{"compound": "clean gold (111) surface", "system": "ordered monolayer of the phosphonic acid C6H7O3P (R-PO(OH)2 → RPO3H* + ½ H2, R = phenyl), packing density 3.43 molecules/nm², 1 per supercell", "method": "BEEF-vdW on rev-vdW-DF2 geometries", "remark": "this kind of calculation missed its lab check; such changes were mostly too negative; without the herringbone reconstruction", "Φ_coated − Φ_uncoated [eV]": -0.59}
{"compound": "clean copper (111) surface", "system": "ordered monolayer of the thiol C6H5F9S (R-SH → RS* + ½ H2, R = 1H,1H,2H,2H-perfluorohexyl), packing density 3.64 molecules/nm², 2 per supercell", "method": "optB88-vdW on rev-vdW-DF2 geometries", "remark": "this kind of calculation missed its lab check; without the metal adatoms that real thiolates bind; such changes were mostly too negative; noisy by about 0.05 eV", "Φ_coated − Φ_uncoated [eV]": 0.33}